Task: estimate the DFT (r2SCAN) result for ZrTi6N7 (R-3).
Answer: K0 282 GPa

Task: estimate the DFT (r2SCAN) result for Pd2Cu3 (I4/mmm).
Answer: K0 172 GPa